DFT results

r²SCAN gives orthorhombic LaMnO$_{3}$ a magnetic moment of 0.80 μB per atom.
r²SCAN gives trigonal ScBe$_{4}$C$_{2}$N [P$\bar{3}$m1] a magnetic moment of 0.00 μB per atom.